Simulation summary

When the reaction of adsorbed Ta(CH3)(NH2)Cl2 with adsorbed H to form adsorbed Ta(NH2)Cl2 and CH4 on the N-terminated (10-11) surface of ε-TaN is calculated with rev-vdW-DF2 (remark: this method puts whole depositions too far uphill), the reaction energy with each species adsorbed separately is 0.43 eV.

We ran r2SCAN on molybdenum interstitial in amorphous AlN (charge +2 e, most stable site in each amorphous cell, cell-averaged) (remark: a learned potential made the glass) and found that its electrons lost by Mo according to Bader charge analysis is 0.64 e and its total spin moment M_tot is 0.7 Bohr magnetons.

When three-coordinated Si defect (2 × Si, 1 × O neighbors) near the interface of Si(001) with SiO2 (1.2 Å into the Si from interface 1, total charge 0, reaction: Si• + H2S → Si-SH + H) is calculated with r2SCAN (remark: one path at one site in one model; the bonds that change differ from those named; the released atom ends up bonded, not free; not checked against measurements), the reverse barrier is 1.04 eV.

We ran PBEsol on the band of the O-H stretch of weakly hydrogen-bonded OH bonded to Si (2 modes per cell) at the reacting site before the step O-H* + SiPh(OMe)3 → O-SiPh(OMe)2* + MeOH on hydroxylated α-cristobalite SiO2(101) (single silanols, 4.9 OH/nm²) (computational cell 1.6 nm² in area) and found that its mean bond length ⟨r⟩ of the stretching bonds is 0.985 Å.

We ran ωB97M-V//ωB97X-D3(BJ) on the gas-phase dissociation Ru(chd)(CO)⁺ → Ru(chd) + CO⁺ (chd: 1,3-cyclohexadiene) (remark: not checked against measurements) and found that its ΔE_diss(0 K) is 9.74 eV.

We ran transition-state theory on optB88-vdW//r2SCAN+rVV10 on the reaction SiH2I2 → SiH2I* + I* at a full inhibitor layer of aniline (bound by aniline → C6H6N* + ½ H2; 2.0 per nm²) on pristine W(110) (10 Pa gas pressure, 1.48 nm² cell) (remark: not checked against measurements; an upper limit; with estimated vibrations) and found that its log10 of the fraction of impinging molecules that react at 400 °C is 0.0.

When an O atom (bonded to 1 Ga and 3 Zn; 2.30 Å from the defect) at interstitial H (charge +1; as a hydroxyl; nearest metals Ga at 2.3 Å, Zn at 2.4 Å, Zn at 2.7 Å, Zn at 2.7 Å and Ga at 3.2 Å) in a-InGaZnO (In:Ga:Zn = 1:3:2) is calculated with r2SCAN (remark: not checked against measurements; a learned potential made the glass; without the cell's charged background, about 0.2 eV higher per unit of positive charge; with the core hole its sign may differ), the initial-state ΔBE(O 1s) vs. the O mean in the defect-free film is 0.23 eV and the O 1s binding energy shift in the initial-state approximation, relative to the same atom without the defect is 0.09 eV.

When the reaction N-H* + SiMe2(NMe2)2 → N-SiMe2(NMe2)* + HNMe2 (first ligand exchange) on β-Si3N4(0001) with 6.0 NH2 and 6.0 NH per nm² (1.50 nm² cell) is calculated with r2SCAN+rVV10, the ZPE correction to the activation barrier, relative to the adsorbed state is -0.03 eV, the change in the transition-state energy on including ZPE, versus separated reactants is -0.02 eV, the ZPE shift of the initial-state adsorption energy (before reaction) is 0.01 eV and the ΔZPE of reaction (separated reactants → separated products) is 0.04 eV.

We ran PBEsol on zinc-blende Al0.67Sc0.33N co-doped with 4.17% Ti on the cation sublattice and 4.17% C on the anion sublattice (zero pressure, one Al30Sc16Ti2C2N46 SQS) (remark: not checked against measurements) and found that its energy difference from the wurtzite phase, E − E_wurtzite is 114.2 meV per formula unit.

We ran harmonic transition-state theory on r2SCAN+rVV10//rev-vdW-DF2 on the reaction Al(Me-amd)(CH3)* → Al(Me-amd)* + CH3* on Rh(111) (Me-amd: N,N'-dimethylacetamidinate) (remark: the same calculation in rev-vdW-DF2 missed its lab check on barriers; no saddle, as the path falls straight to the products; the slab's lower magnetic state isn't used) and found that its base-10 logarithm of the forward reaction rate constant in s⁻¹ at 200 °C is 6.7, its base-10 logarithm of the forward reaction rate constant in s⁻¹ at 300 °C is 8.3, its base-10 logarithm of the forward reaction rate constant in s⁻¹ at 400 °C is 9.4 and its log10 kb (s⁻¹ per site, unit coverages) at 300 °C is 9.1.

We ran PBEsol (partly with r2SCAN force constants) + T-matrix and Boltzmann transport on Ca on Ge's site in diamond-cubic Ge in Fd-3m (charge -2, Ca relaxed off the site, like an interstitial beside a vacancy, no free-carrier scattering, 1e20 defects/cm³, 300 K, relaxation-time approximation) (remark: the same calculation in r2SCAN missed its lab check on dopants that give free carriers; from a small supercell, whose images affect the defect strongly; the host's gap nearly or wholly closes in this functional; rough, as an atom is too loosely held to be harmonic; sensitive to a small gap between the defect's levels) and found that its vibrational frequency below which modes carry 50% of the phonon heat flux is 0.72 THz and its phonon MFP at 50% thermal conductivity accumulation is 970 nm.

We ran rev-vdW-DF2 on Si(nPr)(OMe)3 adsorbed on bare Co(0001) (coverage 0.68 per nm², intact) (remark: the same calculation in r2SCAN+rVV10 missed its lab check) and found that its energy of adsorption, negative when adsorption is favorable is -1.18 eV.